When Ti3Si4C7 [R3m, no. 160] (+2% biaxial strain in the (10-10) plane, other dimensions held) is calculated with GGA-PBEsol, the theoretical lowest direct bandgap is 1.118 eV.

We ran HISS on ScAg5 [P4/mmm, no. 123] and found that its theoretical band gap Eg is 0.00 eV.

When Cs2LiAlCl6 [Fm-3m, no. 225] is calculated with vdW-DF-cx, the lowest optical-branch frequency at the BZ center (negative for an imaginary mode) is 63.38 1/cm.

We ran LDA on SnGe9 [Cm, no. 8] and found that its electronic density of states near the Fermi level (within about 0.2 eV) is 0.036 states/eV per atom.